Fe4Co3Al (P4/mbm) by r2SCAN → bulk modulus 184 GPa
Cr2Ge3O10 (Cm) by r2SCAN+rVV10 → bulk modulus 259 GPa
Co10Be11Al5 (P4/mmm) by r2SCAN → bulk modulus 186 GPa
Sc6Os7Al16 (Fm-3m) by r2SCAN → bulk modulus 151 GPa
MnFeO3 (Ibca) by r2SCAN+U → bulk modulus 185 GPa
Ti2FeCo2Sb3 (P3m1) by r2SCAN → bulk modulus 111 GPa
Na13Sn4TcO18 (C2) by r2SCAN+rVV10 → bulk modulus 81 GPa
Bi3Os3O11 (Pn-3) by PBEsol → bulk modulus 175 GPa
Ca3N2 (C2/m) by r2SCAN → bulk modulus 59 GPa
Y3SnAs2 (P-3m1) by r2SCAN → bulk modulus 72 GPa
LuCo (I41/amd) by r2SCAN → bulk modulus 86 GPa
MgV4Pd2 (I4/mmm) by r2SCAN+rVV10 → bulk modulus 144 GPa
TaWMn3Si (P63mc) by r2SCAN → bulk modulus 230 GPa
CaPt3O6 (Cmmm) by r2SCAN → bulk modulus 207 GPa
Li6Mn4TeF12 (I-43m) by r2SCAN+U → bulk modulus 46 GPa
VRu3Si2 (P-3m1) by r2SCAN → bulk modulus 274 GPa
CaYFeO4 (P4/nmm) by r2SCAN+U → bulk modulus 151 GPa
Ti3Ni2B6 (Cmmm) by r2SCAN → bulk modulus 230 GPa
MoB2O6 (C2) by r2SCAN → bulk modulus 61 GPa
Zr2Mn3Ni (P63/mmc) by r2SCAN → bulk modulus 108 GPa
AgMn2InTe4 (I-42m) by r2SCAN+rVV10 → bulk modulus 43 GPa
TaVMn2 (Fm-3m) by r2SCAN → bulk modulus 252 GPa
Cr2Se2S (P-1) by r2SCAN+rVV10 → bulk modulus 69 GPa
MgSc2ZrO6 (Ibca) by r2SCAN → bulk modulus 169 GPa
Cu3ZnBeO5 (Pmna) by r2SCAN+U → bulk modulus 169 GPa
AuIn2Bi (P-3m1) by r2SCAN+rVV10 → bulk modulus 67 GPa
Pt2ZnGa (I4/mmm) by r2SCAN → bulk modulus 194 GPa
Sc2RhIr11Sn2B2 (Cm) by r2SCAN → bulk modulus 268 GPa
CaReO3 (Pnma) by r2SCAN → bulk modulus 197 GPa
Zn2SnSb2 (C2/m) by r2SCAN+rVV10 → bulk modulus 50 GPa
Sb4Po4SeS (P2/m) by r2SCAN+D4 → bulk modulus 33 GPa
SrAcFeReO6 (P4/mmm) by r2SCAN+U → bulk modulus 178 GPa